Calculated properties

With r2SCAN+rVV10, we obtain for Pca2₁ Hf₀.₅Zr₀.₅O₂ with 6.25% Ga on cation sites and 3.12% F on anion sites (stress-free, Hf₁₅Zr₁₅Ga₂O₆₂F₂ SQS supercell, one configuration) an effective coordination of Ga atoms of 4.7, a mean bond distance of Ga to its bonded neighbours of 1.971 Å, an effective coordination of Hf atoms of 6.6, a mean bond distance of Hf to its bonded neighbours of 2.128 Å, an effective coordination of Zr atoms of 6.7 and a mean bond distance of Zr to its bonded neighbours of 2.139 Å.
With r2SCAN+rVV10, we obtain for layered hexagonal (held flat) GaN with Zn on 33.3% of the cation sites and Ta on 16.7% of the cation sites (stress-free, one quasi-random Ga24Zn16Ta8N48 cell) an effective coordination of Ga atoms of 3.9, a mean bond distance of Ga to its bonded neighbours of 1.969 Å, an effective coordination of Ta atoms of 4.3, a mean bond distance of Ta to its bonded neighbours of 1.992 Å, an effective coordination of Zn atoms of 3.5 and a mean bond distance of Zn to its bonded neighbours of 2.019 Å.
Calculations on wurtzite GaN with compensating vacancies on 2.08% of the cation sites and compensating vacancies on 2.08% of the N sites (stress-free, Ga47N47 cell) with r2SCAN+rVV10 yield an effective coordination of Ga atoms of 3.9, a mean bond distance of Ga to its bonded neighbours of 1.938 Å, an effective coordination of N atoms of 3.9 and a mean bond distance of N to its bonded neighbours of 1.939 Å.
Calculations on Ca-Sn co-doped wurtzite GaN with 25% Ca and 25% Sn on the cation sites (stress-free, Ga₂₄Ca₁₂Sn₁₂N₄₈ SQS supercell, one configuration) with r2SCAN+rVV10 yield an effective coordination of Ga atoms of 3.9, a mean bond distance of Ga to its bonded neighbours of 1.967 Å, an effective coordination of Ca atoms of 4.0, a mean bond distance of Ca to its bonded neighbours of 2.298 Å, an effective coordination of Sn atoms of 3.9 and a mean bond distance of Sn to its bonded neighbours of 2.067 Å.
Calculations on (Ca, Ge)-codoped GaN in the rocksalt structure (8.33% and 8.33% of cation sites, respectively) (stress-free, Ga₄₀Ca₄Ge₄N₄₈ SQS supercell, one configuration) with r2SCAN+rVV10 yield an effective coordination of Ga atoms of 5.7, a mean bond distance of Ga to its bonded neighbours of 2.111 Å, an effective coordination of Ge atoms of 5.8, a mean bond distance of Ge to its bonded neighbours of 2.043 Å, an effective coordination of Ca atoms of 6.0 and a mean bond distance of Ca to its bonded neighbours of 2.308 Å.
With r2SCAN+rVV10, we obtain for Ga₀.₇₅Sc₀.₂₅N in the NaCl (B1) structure containing 4.17% lutetium on the metal sites (stress-free, Ga₃₄Sc₁₂Lu₂N₄₈ SQS supercell, one configuration) an effective coordination of Ga atoms of 5.9, a mean bond distance of Ga to its bonded neighbours of 2.133 Å, an effective coordination of Sc atoms of 5.9, a mean bond distance of Sc to its bonded neighbours of 2.196 Å, an effective coordination of Lu atoms of 6.0 and a mean bond distance of Lu to its bonded neighbours of 2.238 Å.
Calculations on wurtzite GaN with Sc on 4.17% of the cation sites (stress-free, one quasi-random Ga46Sc2N48 cell) with r2SCAN+rVV10 yield an effective coordination of Ga atoms of 4.0, a mean bond distance of Ga to its bonded neighbours of 1.946 Å, an effective coordination of Sc atoms of 4.0, a mean bond distance of Sc to its bonded neighbours of 2.060 Å, an effective coordination of N atoms of 4.0 and a mean bond distance of N to its bonded neighbours of 1.949 Å.
Calculations on (Mg, Zr)-codoped GaN in the rocksalt structure (4.17% and 4.17% of cation sites, respectively) (stress-free, Ga₄₄Mg₂Zr₂N₄₈ SQS supercell, one configuration) with r2SCAN+rVV10 yield an effective coordination of Ga atoms of 5.9, a mean bond distance of Ga to its bonded neighbours of 2.109 Å, an effective coordination of Zr atoms of 6.0, a mean bond distance of Zr to its bonded neighbours of 2.183 Å, an effective coordination of Mg atoms of 6.0 and a mean bond distance of Mg to its bonded neighbours of 2.190 Å.
With r2SCAN+rVV10, we obtain for wurtzite Ga₀.₇₅Sc₀.₂₅N doped with 2.08% B on the cation sites (stress-free, Ga₃₅Sc₁₂BN₄₈ SQS supercell, one configuration) an effective coordination of Ga atoms of 4.0, a mean bond distance of Ga to its bonded neighbours of 1.954 Å, an effective coordination of Sc atoms of 4.0, a mean bond distance of Sc to its bonded neighbours of 2.074 Å, an effective coordination of B atoms of 3.9 and a mean bond distance of B to its bonded neighbours of 1.655 Å.
Calculations on Hf₀.₅Zr₀.₅O₂ with the monoclinic P21/c structure, Ga acceptors on 6.25% of the cation sublattice, O-site vacancies (1.56%) providing charge compensation (εxx = εyy = -1% referred to the polar phase's (111) plane, this phase's own lowest-energy orientation, one SQS realization, Hf₁₅Zr₁₅Ga₂O₆₃) with r2SCAN+rVV10 (remark: the monoclinic phase is strongly distorted) yield an effective coordination of Ga atoms of 4.4, a mean bond distance of Ga to its bonded neighbours of 1.910 Å, an effective coordination of Hf atoms of 6.3, a mean bond distance of Hf to its bonded neighbours of 2.112 Å, an effective coordination of Zr atoms of 6.2 and a mean bond distance of Zr to its bonded neighbours of 2.123 Å.
With r2SCAN+rVV10, we obtain for wurtzite Ga₀.₇₅Sc₀.₂₅N doped with 16.7% Y on the cation sites (stress-free, Ga₂₈Sc₁₂Y₈N₄₈ SQS supercell, one configuration) an effective coordination of Ga atoms of 3.9, a mean bond distance of Ga to its bonded neighbours of 1.969 Å, an effective coordination of Y atoms of 4.1, a mean bond distance of Y to its bonded neighbours of 2.225 Å, an effective coordination of Sc atoms of 4.0 and a mean bond distance of Sc to its bonded neighbours of 2.096 Å.
Calculations on wurtzite GaN doped with 33.3% In on the cation sites ((0001)-oriented film at +3% biaxial strain, single Ga₃₂In₁₆N₄₈ special quasirandom structure) with r2SCAN+rVV10 yield an effective coordination of Ga atoms of 4.0, a mean bond distance of Ga to its bonded neighbours of 1.989 Å, an effective coordination of In atoms of 4.0, a mean bond distance of In to its bonded neighbours of 2.160 Å, an effective coordination of N atoms of 3.8 and a mean bond distance of N to its bonded neighbours of 2.028 Å.